Calculated properties

Q: What does SCAN0 give for Ca6SeS4 [C2/m]?
A: The calculated band-gap energy is 1.75 eV.